DFT results

At the r2SCAN+rVV10 level, NiSc3I3 [P2_1/m, #11] shows an electronic density of states N(E_F) with SO coupling of 0.35 per eV per atom.
According to r2SCAN+rVV10, Rb2RuBr4F2 [C2/m, #12] has a magnitude of the Ru quadrupole coupling constant of 155 MHz, a highest ν_NQR(Ru) of 46.5 MHz, a bromine electric field gradient (V_zz) of 37.3 ×10²¹ V/m², a η_Q(Br) of 0.24, a magnitude of the Br quadrupole coupling constant of 278 MHz and a highest ν_NQR(Br) of 140 MHz.